DFT results

Ti5W3In2 (Pmmm) by r2SCAN → energy of formation -0.15 eV/atom
NiAl2SiO6 (R3) by HSE06 → volume 8.5 Å³/atom
Ba4Mo2ReO12 (R-3m) by r2SCAN → density 7.05 g/cm³, energy above competing phases 21 meV/atom, cohesive energy 5.88 eV/atom
SiAs4Te7 (P-3m1) by diffusion Monte Carlo on cohesion (with LDA's fixed nodes, against r²SCAN+rVV10) → correction by diffusion Monte Carlo to the cohesive energy -0.10 eV per atom
Sr4ON2 (P2/m) by r2SCAN → net moment 0.00 μB/atom
RbFeTe2 (I-4m2) by r2SCAN → volume 33.9 Å³/atom
Sr2MoO5 (C2/m) by r2SCAN → volume 13.4 Å³/atom
MgGa2GeO6 (P-1) by r2SCAN → density 5.25 g/cm³, energy above competing phases 22 meV/atom, cohesive energy 5.03 eV/atom
Bi2CrSbS6 (R-3m) by r²SCAN+rVV10 (remark: the magnetic order is undecided) → largest atomic moment 2.91 μB, magnetisation 0.15 T, size of the spin polarisation at Fermi level 40 %, lead of parallel spins over the best other order 1 meV per magnetic atom
CuNiHfO4 (P-1) by r²SCAN+U → density 7.94 g/cm³, energy above competing phases 75 meV/atom
Ba2CaMnSe4 (P21/m) by r2SCAN → density 4.80 g/cm³, energy above competing phases 21 meV/atom, cohesive energy 4.45 eV/atom
CaMn2Co5 (P-3m1) by r2SCAN (remark: the magnetic order is undecided) → largest atomic moment 3.55 μB, magnetisation 0.00 T, size of the spin polarisation at Fermi level 0.00 %, lead of parallel spins over the best other order -2 meV per magnetic atom
rhombohedral antimony by r²SCAN+D4 → energy of formation 0.00 eV/atom; vs measured: Sb (amorphous, IV explosive): formation enthalpy = 2.54 kcal/mol, or 0.11 eV/atom (298 K)
CuZnCoFeS4 (P-4m2) by r²SCAN+rVV10 → density 4.34 g/cm³, energy above competing phases 227 meV/atom, cohesive energy 3.91 eV/atom, states at Fermi level 0.43 per eV per atom
CmSI (R-3m) by r²SCAN+rVV10 → density 6.91 g/cm³, energy above competing phases -9 meV/atom, cohesive energy 4.85 eV/atom
CsMgMnBi2 (P42/mmc), transition: Curie by r²SCAN linear response, Monte Carlo → Curie temperature by linear response 529 K
Li6Ir2O7 (C2/m) by r2SCAN → energy of formation -1.57 eV/atom
FeSi (iron monosilicide) (C2/m), (510) facet by r2SCAN → surface energy 1.85 J/m2
Mg3SbP (P63cm) by r²SCAN+rVV10 → volume 25.2 Å³/atom
Ba4Mn2TiSnO11 (P42/mmc), (211) facet by r2SCAN → surface energy 0.96 J/m2
MoCu3 (P-1) by r2SCAN → density 9.44 g/cm³, energy above competing phases 49 meV/atom, cohesive energy 4.28 eV/atom, states at Fermi level 0.39 per eV per atom
Rb2HgO2 (I4/mmm) by HSE06 → calculated band gap 3.52 eV
CoNiB (Fmmm), (101) facet by r2SCAN → surface energy 2.65 J/m2
In8P6S3 (Imm2), (010) facet by r²SCAN+rVV10 → ionization energy 5.50 eV
NiHf2O5 (Cmcm) by r²SCAN+U → largest atomic moment 1.66 μB, magnetisation 0.00 T, lead of parallel spins over the best other order -54 meV per magnetic atom
Li4MoO5 (P-1), (001) facet by r2SCAN → ionization energy 5.87 eV
hexagonal-diamond Ge (P63/mmc) by r2SCAN → bulk modulus 71 GPa; vs measured: Ge (diamond structure, Fd-3m): bulk modulus = 77 GPa (single crystal)
BaMnSc2S5 (Cmcm) by r²SCAN+U+rVV10 → density 3.77 g/cm³, energy above competing phases 24 meV/atom
ThFe2B2 (Fddd) by PBEsol, harmonic → lowest optical phonon at Γ (negative if imaginary) by PBEsol 89 cm⁻¹, highest phonon at Γ without the LO shift by PBEsol 733 cm⁻¹, lowest phonon among the waves that double the cell (negative if imaginary) by PBEsol 49 cm⁻¹, most imaginary phonon (negative, or 0 if there is none) by PBEsol 0 cm⁻¹, top of the phonon spectrum by PBEsol 733 cm⁻¹, mean phonon frequency by PBEsol 333 cm⁻¹
Hf3V8Cr (P3m1) by r2SCAN → density 8.59 g/cm³, energy above competing phases 50 meV/atom, cohesive energy 4.95 eV/atom, states at Fermi level 0.90 per eV per atom
Ti2Nb3Se6 (P63/mcm) by vdW-DF3-opt2 → net moment 0.00 μB/atom
Co2O(PO4) (P4122) by a study of an altermagnet's splitting in HSE06 (with r²SCAN's k-mesh correction) (remark: from a coarse k-mesh) → mean altermagnetic splitting in HSE06 0.083 eV